Compound; System; Theory; Result
monoclinic (P21/c) Hf0.5Zr0.5O2 with Ba on 3.12% of the cation sites and Ta on 6.25% of the cation sites; stress-free, one quasi-random Zr15Hf14Ta2BaO64 cell; r2SCAN+rVV10; "effective coordination number of Ba 6.7; mean bond length of Ba 2.478 Å; effective coordination number of O 3.3; mean bond length of O 2.130 Å"
Ba-doped polar orthorhombic HfO2 (Pca2₁) with Ba on 6.25% of cation sites and charge-compensating vacancies on 3.12% of O sites; (001) layer biaxially strained by -2%, one Hf30Ba2O62 quasirandom cell, no configurational averaging; r2SCAN+rVV10; "effective coordination number of Ba 6.7; mean bond length of Ba 2.583 Å; effective coordination number of Hf 6.6; mean bond length of Hf 2.111 Å; effective coordination number of O 3.2; mean bond length of O 2.111 Å"
HfO2:(Ba,W) in the polar Pca2₁ phase, on 6.25% and 6.25% of cation sites respectively; stress-free, Hf28Ba2W2O64 SQS supercell, one configuration; r2SCAN+rVV10; "effective coordination number of Ba 7.0; mean bond length of Ba 2.498 Å; effective coordination number of Hf 6.5; mean bond length of Hf 2.130 Å; effective coordination number of W 6.0; mean bond length of W 1.959 Å"